{"formula": "monoclinic La2NdYPd4", "sg": "Cm, No. 8", "xc": "PBEsol", "mean distance from Y to its 7 nearest neighbours [Å]": 3.009, "mean distance from Nd to its 7 nearest neighbours [Å]": 3.040}